DFT results

| formula | space group | case | theory | anisotropic Eliashberg Tc with the r2SCAN functional (incl. SOC correction, if any) [K] |
|---|---|---|---|---|
| TiCaAs$_2$ | #166 | - | anisotropic Eliashberg theory in r2SCAN | 0.0 |
| Y5GaS4 | I4/m | - | anisotropic Eliashberg theory in r2SCAN | 0.0 |
| Al$_2$Mo$_3$Si$_4$ | #21 | spin-orbit: if heavy | anisotropic Eliashberg theory in r2SCAN | 0.6 |
| Zr$_2$BN | #63 | - | anisotropic Eliashberg theory in r2SCAN | 1.5 |
| Zn$_2$Mg$_4$Ca | #136 | - | anisotropic Eliashberg theory in r2SCAN | 0.4 |
| GaRhY | #62 | - | anisotropic Eliashberg theory in r2SCAN | 1.7 |
| La5RhGa2 | Pbam | - | anisotropic Eliashberg theory in r2SCAN | 5.5 |
| NbPd7 | C2/m | spin-orbit: if heavy | anisotropic Eliashberg theory in r2SCAN | 0.0 |
| NiY$_2$P$_2$ | #194 | - | anisotropic Eliashberg theory in r2SCAN | 0.0 |
| Pd$_4$CaP$_2$ | #136 | - | anisotropic Eliashberg theory in r2SCAN | 1.7 |
| Zr3C2S | P63/mmc | - | anisotropic Eliashberg theory in r2SCAN | 0.0 |
| rocksalt LaS | - | - | anisotropic Eliashberg theory in r2SCAN | 0.4 |